Computed values

- MgO (Fm-3m), Hf on Mg's site, charge +2, atom: Mg with 6 O at 2.04 to 2.17 Å, 3.1 Å from the defect: PBEsol ΔSCF on r2SCAN geometries (remark: such values missed their lab check, which had only other elements; the frozen core may make Mg's shifts 10 to 20% too large) EB(Mg 2p) − EB(Mg 2p, perfect crystal) 0.88 eV